DFT results

r²SCAN run on Ca2LaAlO (P4/mmm) finished: plasma energy = 1.18 eV, Fermi velocity vF (rms) = 2.80 ×10⁵ m/s, λ × ρ0 = 118 ×10⁻¹⁶ Ω m², lowest plasma frequency ωp = 0.55 eV, max. plasma freq. = 1.39 eV, resistivity–mean free path product along the best axis = 92.3 ×10⁻¹⁶ Ω m²